First-principles data

* ZnO-Ga2O3-SnO2 glass (molar ratio 54.8:19:26.2): r2SCAN+rVV10 (remark: a learned potential made the glass) mean Born charge (Ga) 2.95 e, mean Born charge (O) -2.03 e, mean Born charge (Sn) 3.93 e, mean Born charge (Zn) 2.15 e